Computed values

## near-interface V_Si for SiO2 on polar-face 4H-SiC (model 4), 4H-SiC(000-1)/SiO2, C face, interface 2, 1.3 Å inside the SiC, site coordination 4 C
TASK results
remark: one site in one model; one charge is only metastable; the defect moves or rebonds away from this site; the same calculation in HSE06 missed its lab check
thermodynamic transition level ε(-1/-2) relative to the 4H-SiC valence band maximum: 3.27 eV
thermodynamic transition level ε(-2/-3) relative to the 4H-SiC valence band maximum: 3.52 eV

## near-interface V_C at Al2O3/4H-SiC(0001), 4H-SiC(0001)/Al2O3, Si face, interface 1, 1.4 Å inside the SiC, site coordination 4 Si
DFT-r2SCAN results
remark: one site in one model; the same calculation in HSE06 missed its lab check
thermodynamic transition level ε(0/-2) relative to the 4H-SiC valence band maximum: 2.48 eV